With DFT-PBEsol, we obtain for tetragonal FeIn5 (I4/mcm) a net magnetic moment μ of 0.29 Bohr magnetons per atom.